Calculations on an O atom (bonded to 1 In, 1 Ga and 1 Zn; 3.55 Å from the defect) at an O vacancy (charge +2; the missing O was bonded to 2 Ga and 1 Zn; nearest metals Ga at 1.9 Å, Zn at 1.9 Å, Ga at 2.0 Å, Zn at 3.2 Å and Zn at 3.3 Å) in amorphous InGaZnO4 (cooled at 3 K/ps) with HSE06 on r²SCAN geometries (remark: such values missed their lab check; a learned potential made the glass) yield a quadrupole coupling C_Q of ¹⁷O of 5.04 MHz.
Calculations on polar orthorhombic ZrO2 (space group 29) with cation-site Ca at 3.12% and compensating O vacancies on 1.56% of the O sublattice ((001) film under -2% biaxial strain, one quasirandom Zr31CaO63 supercell, lowest of the unconstrained polarization-reversal paths found, 32 f.u. reversed) with DFT-LDA (remark: not checked against measurements) yield a switching barrier of 16.7 meV per formula unit.
With PW6B95-D3(BJ)//ωB97X-D3(BJ), we obtain for the gas-phase abstraction Ni(tmeda)Cl2 + H → Ni(CH3N(CH2)CH2CH2N(CH3)CH3)Cl2 + H2 (tmeda: tetramethylethylenediamine) (remark: the same calculation in ωB97M-V missed its lab check on activation energies; spin-contaminated) an activation enthalpy at 298 K (from separated reactants, doublet path) of 41.3 kJ/mol.
With r²SCAN+rVV10, we obtain for the reaction MoCl5 → MoCl4* + Cl* at a full inhibitor layer of 1-hexyne (bound by BuCCH → C6H9* + ½ H2; 5.4 per nm²), less one molecule per cell, on clean W(110) (cell footprint 1.48 nm²) (remark: an unconfirmed saddle; other bonds change too; the inhibitors move aside, over an unknown barrier) a Bader charge of the reacting Mo atom at the transition state of 1.31 e and a Bader charge of the reacting Cl atom at the transition state of -0.57 e.